DFT results

AlB2-type VB₂, +3% uniaxial strain along [0001], other dimensions held | r2SCAN meta-GGA | lowest ω_opt(Γ) (< 0 if imaginary) 451.4 cm-1